AlH3(N(CH3)3) adsorbed on Ir(111) precovered with 1.9 hfac per nm² (1.61 nm² cell, hfac: hexafluoroacetylacetonate) was studied in r2SCAN+rVV10//rev-vdW-DF2 (remark: a rough estimate, and no saddle), where its barrier to passage of the molecule through the surface layer, measured from the gas phase equals -0.03 eV.